First-principles data

| Compound | Symmetry | System | Method | Remark | Result |
|---|---|---|---|---|---|
| monoclinic In2Te | C2/m | -3% biaxial strain in the (001) plane | HSE06 | - | computed band gap 0.00 eV |
| rhombohedral MgZrP2 | R-3m | - | LDA | without LO-TO splitting | top optical phonon 334 cm-1 |
| MgCdO2 | R3m | +2.4% biaxial strain in the (0001) plane | r²SCAN | without LO-TO splitting | top optical phonon 557 cm-1 |
| GaTaO4 | Cmmm | +3% uniaxial strain along [010] | PBEsol | - | volume 11.1 Å³/atom |